When N_O in rhombohedral perovskite LaAlO3 is calculated with PBE0, the metastable (3+/2+) triple donor level above the valence band is 1.72 eV, the metastable (2+/+) double donor level above the valence band is 1.76 eV and the metastable (+/0) donor level above the valence band is 1.64 eV.